With PBEsol ΔSCF on r2SCAN+rVV10 geometries, we obtain for a surface O atom (bonded to 4 La; 0.7 Å below the adsorbate-free surface's top heavy atom) beside intact adsorbed acetylacetone (enol) on clean (0001) surface of hexagonal La2O3 (coverage 0.83 per nm²) (remark: its lab check passed, but had no case like this; at best metastable, as a reacted form is lower; a little less sure, as it converged slowly) a BE(O 1s) relative to E_vac of the surface prior to adsorption (single-line experimental calibration) of 533.32 eV.

Calculations on a surface O atom (bonded to O and 3 Hf; 2.2 Å below the adsorbate-free surface's top heavy atom) beside reacted F2 (split into 2 × F (on Hf)) on surface-hydroxylated m-HfO2(001) (7.6 OH_br/nm²) (coverage 0.95 per nm²) with r2SCAN ΔSCF on r2SCAN+rVV10 geometries (remark: its lab check passed, but had no case like this; other products may be lower; less sure, as electrons probably drifted into a level that the hole pulls down) yield a BE(O 1s) relative to E_vac of the surface prior to adsorption (single-line experimental calibration) of 537.48 eV, a ΔBE(O 1s) vs. the substrate peak of 2.18 eV and a final-state (screening) contribution to the O 1s binding energy shift from the substrate line of 0.07 eV.